TaO(AsO<sub>4</sub>) (P4/n) by r2SCAN+rVV10 => mass density 6.57 g/cm3, energy above the lowest-energy combination of other phases -57 meV per atom, cohesive energy E<sub>c</sub> 5.92 eV per atom
Ir<sub>2</sub>Si (Pnma), compare: mixture by LDA against the same mixture => LDA energy relative to the mixture of competing phases 37 meV per atom
1.05 µm AlP film with a doping density of 1 × 10^15 cm^-3 by GGA-PBEsol => energy relative to the constituent binaries 0.0 meV per atom
C15 NaPt<sub>2</sub>(111) surface, same orientation, cut at a different position by r2SCAN+rVV10 => surface energy per unit area 1.5 J/m2
barium cyanamide (R-3m) by r2SCAN+rVV10 => average volume per atom 20 A^3/atom
Σ5(310) Al bicrystal with B and Mg at the boundary by GGA-PBE => grain boundary energy -0.092 J/m2, work of separation W<sub>sep</sub> 1.71 J/m2, energy change on solute segregation -0.444 eV per solute, segregation energy ΔE<sub>seg</sub> for the least favourably bound solute atom -0.231 eV
Ir6Sn3Ge2B2 (P-62m) by r2SCAN meta-GGA => mass density 13.49 g/cm3, cohesive energy E<sub>c</sub> 5.77 eV per atom, DOS at E<sub>F</sub> 0.302 per eV per atom
zinc-blende ZnSe (F-43m) by r2SCAN+rVV10 => ΔE<sub>f</sub> -0.8 eV per atom [measured: formation enthalpy = -38 kcal/mol (298 K)]
RbPbSnTe<sub>2</sub>Cl (Pmn2<sub>1</sub>) by HSE06 hybrid DFT => ΔE<sub>f</sub> -0.9 eV per atom
Si grown at 900 °C and doped with B to 10^18.5 cm⁻³ by our DFT code (r2SCAN) => log10 of the free hole concentration p in cm⁻³ 18.50, acceptor transition level relative to the VBM 0.0274 eV, dopant chemical potential relative to saturation -0.326 eV
HF with added CF₃CO₂H (5000 Pa, 250 °C) by B3LYP-D3(BJ) saddle energies with OrbMol vibrations in Eyring rates (remark: the pressure is the additive's, beside 1,000 Pa of HF) => proportion of the nitride etch rate attributable to the co-reactant 0.96, common logarithm of the nitride etching rate in nanometres per minute -1.46, log10 of the selectivity toward nitride 4.23
thorium oxyfluoride (P6<sub>3</sub>/mmc), ion: F, by: vacancy, directions: 3 by r2SCAN (on a learned potential's structures, which DFT didn't relax again where its forces were small, with any size correction from that potential's own relaxations) => E<sub>m</sub> (F vacancy, 3D) 0.74 eV
SrNi2Ge2 (I4/mmm) by r2SCAN meta-GGA => net spin moment 0.0 μB per atom
C in Al38Ga6In4N48 at −1% strain by VASP (PBEsol, Makov-Payne) => ε(+/−) depth 0.521 eV, U_eff 0.532 eV, optical ionization energy 0.993 eV
KCu5Te4 (I4mm) by r2SCAN+rVV10 => net spin moment 0.0 μB per atom
ThNiSbN (P4/nmm) by r2SCAN meta-GGA => mass density 9.29 g/cm3, energy above the lowest-energy combination of other phases 7 meV per atom, cohesive energy E<sub>c</sub> 5.63 eV per atom, DOS at E<sub>F</sub> 0.47 per eV per atom
BaPbP (P4/nmm), (111) surface by r2SCAN meta-GGA => surface energy per unit area 0.4 J/m2
Na<sub>3</sub>TaI<sub>2</sub>F<sub>6</sub>(11-20) surface (P-3) by r2SCAN+rVV10 => surface energy per unit area 0.3 J/m2
GaP on Si3Ge at +2.2% strain, cation first, with Ga–Si pairs by GGA-PBEsol => unsigned barrier strain 3.26 %
K2ThF6 (P-62m) by HSE06 hybrid DFT => calculated electronic band gap 8.9 eV
NpGa2Si (P4/mmm) by r2SCAN meta-GGA => net spin moment 0.0 μB per atom
Pt<sub>3</sub>Sn on Re-covered Pd(111) with an applied strain of +2% at 50 °C by RPBE => centre of gravity of the d band -2.76 eV, minimum energy change for swapping with a second-layer atom 0.29 eV, adsorption energy per adsorbed CO -0.932 eV
H<sub>3</sub>C–Si(μ-NH)Si–CH<sub>3</sub> dimer structure strained by +1% by GGA-PBE => strain and steric energy penalty 0.81 eV per dimer, ionisation energy 3.45 eV
lithium hafnium chloride (P-31m) by HSE06 hybrid DFT => calculated electronic band gap 5.1 eV